HISS gives a neutral vacancy on the Ga sublattice (6-fold site) in MnFe6Ga6 (#71) (simulation box of 26 atoms) an electronic DOS in a window of about ±0.4 eV centered on the Fermi energy of 0.237 states/eV per atom, a degree of spin polarisation around EF of -7.93 %, a net magnetic moment of the simulation cell (spin only) of 37.55 Bohr magnetons and a largest local spin magnetic moment μ_spin of 4.096 Bohr magnetons.
r²SCAN gives Y substituting for Sn in Ni3Sn (P63/mmc) (1 in 6) an electronic DOS in a window of about ±0.4 eV centered on the Fermi energy of 0.836 states/eV per atom.